Calculations on Zr5NiBi3 (#193) with a learned potential, quasi-harmonic to first order, on a structure that the potential relaxed and DFT didn't yield a mean linear thermal expansion at 300 K by a learned potential of 10.6 10⁻⁶/K, a mean linear thermal expansion from 300 to 1000 K by a learned potential of 10.9 10⁻⁶/K, a mean Grüneisen parameter at 300 K by a learned potential of 1.95, a thermal pressure coefficient at 300 K by a learned potential of 3.64 MPa/K, a thermal expansion along a at 300 K by a learned potential of 8.6 10⁻⁶/K and a thermal expansion along b at 300 K by a learned potential of 8.6 10⁻⁶/K.
Calculations on YRuSi3 (#107) with PET-OMat, quasi-harmonic to first order (on a structure that the potential relaxed and DFT didn't) yield a mean linear thermal expansion at 300 K by a learned potential of 10.5 10⁻⁶/K, a mean linear thermal expansion from 300 to 1000 K by a learned potential of 11.3 10⁻⁶/K, a mean Grüneisen parameter at 300 K by a learned potential of 1.72, a thermal expansion along a at 300 K by a learned potential of 11.5 10⁻⁶/K, a thermal expansion along b at 300 K by a learned potential of 11.5 10⁻⁶/K and a thermal expansion along c at 300 K by a learned potential of 8.5 10⁻⁶/K.